DFT (PBE) gives C on the N site (CN) (next to 3 Ge) in rhombohedral Ge3Si3N8 (space group R3) (1 in 16) a total spin magnetic moment of the cell of 1 μ_B and a maximum atom-resolved spin moment of 0.242 μ_B.

PBE+D3(BJ) predicts that a neutral S monovacancy (VS) (site 2 of 3) in trigonal Mo2S3Te (space group P3m1) (24-atom cell) (remark: doubtful) has a total spin magnetic moment of the cell of 0.121 μ_B and a maximum atom-resolved spin moment of 0.038 μ_B.

r2SCAN meta-GGA gives a neutral Mg-on-V antisite in MgV2O6 (space group C2/m) (27-atom cell) a total spin magnetic moment of the cell of 1 μ_B and a maximum atom-resolved spin moment of 0.416 μ_B.

DFT-LDA predicts that a neutral Br monovacancy (VBr) in trigonal GeBrI (space group P3m1) (27-atom cell) (remark: doubtful) has a total spin magnetic moment of the cell of 0.250 μ_B and a maximum atom-resolved spin moment of 0.014 μ_B.

DFT (PBE) gives Ga on the Pb site (GaPb) in monoclinic TiPbO3 (space group Pm) (1 in 6) (remark: doubtful) a total spin magnetic moment of the cell of 1 μ_B and a maximum atom-resolved spin moment of 0.368 μ_B.

DFT (PBE) predicts that a neutral Ga-on-Mn antisite in MnGa2Se4 (space group I-42m) (28-atom cell) (remark: doubtful: the moment doesn't fit the electron count, so bands are partly filled on this k-mesh) has a total spin magnetic moment of the cell of 4.593 μ_B and a maximum atom-resolved spin moment of 4.044 μ_B.

DFT-LDA gives N on the O site (NO) (3-fold site) in orthorhombic ZrO2 (space group Pca2_1) (6.25% N) a total spin magnetic moment of the cell of 1 μ_B and a maximum atom-resolved spin moment of 0.566 μ_B.

DFT (PBE) predicts that Mn substituting for Cd in zinc-blende CdSe (space group F-43m) (1 in 16) (remark: doubtful) has a total spin magnetic moment of the cell of 5 μ_B.

DFT (PBE) predicts that Fe substituting for Ga in GaAs (space group P3m1) (1 in 18) (remark: doubtful: the moment doesn't fit the electron count, so bands are partly filled on this k-mesh) has a total spin magnetic moment of the cell of 4.25 μ_B and a maximum atom-resolved spin moment of 3.613 μ_B.

r²SCAN+rVV10 gives F substituting for O (next to 1 Fe and 2 Sb) in FeSbO4 (space group Cmmm) (1 in 16) (remark: doubtful) a total spin magnetic moment of the cell of 0.111 μ_B and a maximum atom-resolved spin moment of 3.899 μ_B.

HSE06+D3(BJ) gives a neutral Ga monovacancy (VGa) (4-fold site) in trigonal Ga2CS (space group P3m1) (under +2% of biaxial strain in the (0001) plane (on the ordered crystal's own axes), 36-atom cell) (remark: doubtful) a total spin magnetic moment of the cell of 3 μ_B.

r²SCAN+rVV10 predicts that Pb on the In site (PbIn) in a sheet of GaInSe2 (1 in 8) has a total spin magnetic moment of the cell of 1 μ_B and a maximum atom-resolved spin moment of 0.145 μ_B.

mBJ predicts that In substituting for Mg in wurtzite MgTe (space group P63mc) (1 in 18) (remark: doubtful) has a total spin magnetic moment of the cell of 0.948 μ_B.

DFT (PBE) gives N substituting for C (next to 1 Al and 3 V) in AlVC2 (space group P63mc) (6.25% N) (remark: doubtful) a total spin magnetic moment of the cell of 0.250 μ_B and a maximum atom-resolved spin moment of 0.070 μ_B.

PW91 predicts that N substituting for O (next to 3 In and 1 Mg) in InGaMgO4 (space group R3m) (25% N) has a total spin magnetic moment of the cell of 1 μ_B and a maximum atom-resolved spin moment of 0.791 μ_B.

DFT-LDA predicts that a neutral Sc-on-Cd antisite (ScCd) in cubic Sc2CdO4 (space group Fd-3m) (28-atom cell) (remark: doubtful) has a total spin magnetic moment of the cell of 0.000 μ_B and a maximum atom-resolved spin moment of 0.000 μ_B.